DFT results

- Sr<sub>2</sub>Ni<sub>3</sub>Sb<sub>4</sub> (No. 115): hybrid DFT (HSE06) (remark: doubtful: it includes the strain energy of another functional's geometry) formation energy from the elements -0.61 eV atom⁻¹
- Pd<sub>8</sub>Ge<sub>2</sub>Bi (No. 12): hybrid DFT (HSE06) (remark: doubtful: it includes the strain energy of another functional's geometry) formation energy from the elements -0.58 eV atom⁻¹
- Na<sub>2</sub>MgH<sub>4</sub> (No. 139): MACE-MPA-0 (machine-learned potential) formation energy from the elements -0.26 eV atom⁻¹
- MnCo<sub>4</sub>In<sub>5</sub> (No. 123): PET-OMat-S (machine-learned potential) formation energy from the elements 0.15 eV atom⁻¹
- CsYbBr3 (Pm-3m): DFT (r2SCAN) (remark: doubtful: two programs disagree under PBEsol) formation energy from the elements -2.44 eV atom⁻¹
- SnHgZn<sub>2</sub>Te<sub>2</sub>Se<sub>2</sub> (No. 1): DFT (r2SCAN) formation energy from the elements -0.40 eV atom⁻¹
- CeFeGa<sub>2</sub> (No. 63): DFT-PBEsol formation energy from the elements -0.36 eV atom⁻¹
- Cs<sub>3</sub>ScBr<sub>6</sub> (No. 225): DFT (r2SCAN) formation energy from the elements -2.13 eV atom⁻¹
- MgZrPd2 (I4mm): DFT-PBEsol formation energy from the elements -0.66 eV atom⁻¹
- Ti<sub>3</sub>MoSe<sub>6</sub> (No. 148): DFT (r2SCAN) formation energy from the elements -1.14 eV atom⁻¹
- In4Al2NP5 (Pm): hybrid DFT (HSE06) (remark: doubtful: it includes the strain energy of another functional's geometry) formation energy from the elements -0.32 eV atom⁻¹
- ZnHg<sub>4</sub>S<sub>2</sub>Se<sub>3</sub> (No. 119): DFT (r2SCAN) formation energy from the elements -0.35 eV atom⁻¹
- Fe<sub>2</sub>InSi (No. 123): RPA@PBEsol (remark: doubtful: it includes the strain energy of another functional's geometry) formation energy from the elements 0.01 eV atom⁻¹
- SnGeSTe (No. 6): rev-vdW-DF2 formation energy from the elements -0.30 eV atom⁻¹
- Li3PO4 (I-42m): hybrid DFT (HSE06) formation energy from the elements -2.54 eV atom⁻¹ [measured: Li3PO4 (phase not stated): formation enthalpy -2095.8 kJ/mol (298.15 K)]
- BaIrAlO<sub>6</sub> (No. 163): DFT (r2SCAN) formation energy from the elements -1.95 eV atom⁻¹
- Pb<sub>5</sub>SnS<sub>5</sub>Se (No. 6): AM05 (remark: doubtful: it includes the strain energy of another functional's geometry) formation energy from the elements -0.47 eV atom⁻¹
- ScSi (No. 62): DFT (LDA) (remark: doubtful: it includes the strain energy of another functional's geometry) formation energy from the elements -0.91 eV atom⁻¹
- MgNiGa5 (P4/mmm): SevenNet-0 (machine-learned potential) formation energy from the elements -0.20 eV atom⁻¹
- SrAuZn<sub>2</sub>Ga (No. 107): DFT (r2SCAN) formation energy from the elements -0.49 eV atom⁻¹
- BaSr<sub>2</sub>MgTe<sub>4</sub> (No. 10): MACE-MPA-0 (machine-learned potential) formation energy from the elements -1.46 eV atom⁻¹
- ZnCdHg<sub>4</sub>Se<sub>2</sub>Te<sub>4</sub> (No. 5): BEEF-vdW (remark: doubtful: it includes the strain energy of another functional's geometry) formation energy from the elements -0.14 eV atom⁻¹
- MoMnCu6 (P-6m2): hybrid DFT (HSE06) (remark: not the ground state) formation energy from the elements 0.25 eV atom⁻¹
- Sr3Bi2O8 (R-3m): DFT (LDA) (remark: doubtful: it includes the strain energy of another functional's geometry) formation energy from the elements -1.96 eV atom⁻¹
- Li<sub>2</sub>Ge<sub>2</sub>Se<sub>3</sub> (No. 12): DFT (LDA) formation energy from the elements -0.60 eV atom⁻¹
- Pb<sub>2</sub>SeS (No. 115): SCAN+rVV10 formation energy from the elements -0.32 eV atom⁻¹
- LiAlS<sub>2</sub> (No. 122): DFT (r2SCAN) formation energy from the elements -1.49 eV atom⁻¹
- TaNbNiAl<sub>5</sub> (No. 25): hybrid DFT (HSE06) formation energy from the elements -0.36 eV atom⁻¹
- Co<sub>3</sub>Pt<sub>2</sub>Ni (No. 156): DFT (r2SCAN) formation energy from the elements -0.02 eV atom⁻¹
- MgZrCo<sub>2</sub> (No. 225): MS1 formation energy from the elements -0.23 eV atom⁻¹
- Sr<sub>2</sub>CoPt<sub>3</sub>Si<sub>4</sub> (No. 115): r²SCAN+rVV10 formation energy from the elements -0.85 eV atom⁻¹
- CoPtNi<sub>2</sub>Cu<sub>4</sub> (No. 107): DFT-PBEsol formation energy from the elements 0.05 eV atom⁻¹